SiSn (P63mc); DFT-r2SCAN; K0: 64 GPa
NbAl5 (P6322); PET-OMat-S (machine-learned potential); K0: 105 GPa
TaNb3P4 (Pmm2); DFT-PBE; K0: 192 GPa
InLiO (P4/mmm); DFT-PBE; K0: 67 GPa